Q: What does HSE give for Sr2CaO3 [Fddd, #70] (remark: doubtful: it includes the strain energy of another functional's geometry)?
A: The formation energy per atom is -2.85 eV/atom.

Task: estimate the r²SCAN result for a sheet of Nb3WSe8 [Cm] (1 layer) (remark: doubtful: it includes the strain energy of another functional's geometry).
Answer: formation energy per atom -0.87 eV/atom